DFT results

With r²SCAN, we obtain for GaSi3N5 in Cm a density of 3.97 g/cm³, an energy above competing phases of 137 meV/atom and a cohesive energy of 5.54 eV/atom. With r2SCAN+U, we obtain for LiMnO2 in C2/c a density of 4.22 g/cm³ and an energy above competing phases of 39 meV/atom. Experiment gives LiMnO2 (orthorhombic, Pmmn) a density of 4.2 g/cm³. Calculations on TiMn2GaC2 in P63/mmc with GGA-PBEsol yield a density of 6.61 g/cm³, an energy above competing phases of -21 meV/atom and a states at Fermi level of 0.48 per eV per atom. With r2SCAN+rVV10, we obtain for CuAgBi in P1 a density of 9.90 g/cm³, an energy above competing phases of 45 meV/atom, a cohesive energy of 3.24 eV/atom and a states at Fermi level of 0.26 per eV per atom. With r²SCAN, we obtain for CaSc2Si2 in P4/mbm a density of 2.93 g/cm³, an energy above competing phases of 193 meV/atom, a cohesive energy of 4.45 eV/atom and a states at Fermi level of 0.57 per eV per atom. With rev-vdW-DF2, we obtain for sulfur in P21212 a density of 2.05 g/cm³. In the lab, S (rhombic α, Fddd) shows a density of 2.07 g/cm³ (293 K). With r²SCAN, we obtain for YbNi3 in R-3m a density of 10.46 g/cm³, an energy above competing phases of -7 meV/atom, a cohesive energy of 4.27 eV/atom and a states at Fermi level of 1.64 per eV per atom. With r²SCAN, we obtain for GeTa2O6 in C2/c a density of 7.77 g/cm³ and a cohesive energy of 6.78 eV/atom. With r2SCAN+U, we obtain for CoRh3O6 in Pnma a density of 7.18 g/cm³, an energy above competing phases of 96 meV/atom and a states at Fermi level of 0.40 per eV per atom. Calculations on AlC in R-3m with r2SCAN+rVV10 yield a density of 2.83 g/cm³, an energy above competing phases of 67 meV/atom and a cohesive energy of 5.86 eV/atom. Calculations on Sc4MnNi in F-43m with r²SCAN yield a density of 4.01 g/cm³, a cohesive energy of 4.19 eV/atom and a states at Fermi level of 1.272 per eV per atom. With r2SCAN+rVV10, we obtain for NiCo3S4 in Pmn21 a density of 4.37 g/cm³, a cohesive energy of 4.46 eV/atom and a states at Fermi level of 0.044 per eV per atom.